Calculated properties

When Cu8ZnIn2 (space group Immm) is calculated with r2SCAN, the formation energy is -0.01 eV per atom.
We ran r2SCAN on Mo12Ge3Si (space group Pmmm) and found that its formation energy is -0.20 eV per atom.